trigonal SrLaAg2Ge2 in P-3m1 | r2SCAN meta-GGA | states at the Fermi level 0.51 per eV per atom
cubic Ta3Al2N in P4132 | r2SCAN meta-GGA | states at the Fermi level 0.26 per eV per atom
orthorhombic La5MgZn6 in Immm | r2SCAN meta-GGA | states at the Fermi level 0.73 per eV per atom
trigonal La9Rh4Ir2 in P-3c1 | r2SCAN meta-GGA | states at the Fermi level 0.48 per eV per atom
Mg14SiBi in P-6m2 | r2SCAN meta-GGA | states at the Fermi level 0.37 per eV per atom
hexagonal DyZnGa in P63/mmc | r2SCAN meta-GGA | states at the Fermi level 0.38 per eV per atom
tetragonal Nb3MoMn2 in P4/mmm | r2SCAN meta-GGA | states at the Fermi level 0.57 per eV per atom
Ni5Zn2 in Cccm | r2SCAN meta-GGA | states at the Fermi level 0.88 per eV per atom